Simulation summary

[r2SCAN meta-GGA] Ge₂Si (space group #164): volume = 21.8 Å3/atom
[HSE06 hybrid DFT] Nb₅Fe (space group #123), +1.6% biaxial strain in the (001) plane: volume = 17.3 Å3/atom